[DFT-r2SCAN] orthorhombic Al₂N₃Y [Immm]: V/N = 11 Å³ per atom
[GFN1-xTB (tight binding)] rhombohedral MoS₄W [R3m], uniaxially strained by -1.5% along [1-100] (remark: doubtful: it relaxed to a cell whose proportions differ from the given one's by over 8%): elastic strain energy = 2.145 meV atom⁻¹, uniaxial stress (tension positive) = -2.673 GPa
[rev-vdW-DF2] monoclinic SSe₂Sn₄Te [Pm], lattice fixed to that of Ge₄SSe₂Te: mean NN distance = 2.710 Å, Sn-site bond distance averaged over the first neighbor shell = 2.740 Å
[RPBE] ScBi2AlO6 [R3]: computed min. direct gap = 3.580 eV